Crystal & System & Theory & Remark & Electron affinity (from the bulk band edge, mean of both faces) [eV] \\
\hline
unsupported 8-cation-layer HfO₂ (-101) slab cleaved from the monoclinic P21/c phase & εxx = εyy = +1.5%, clean slab & r2SCAN+rVV10 & not checked against measurements; the k-mesh can miss a band edge & 1.98 \\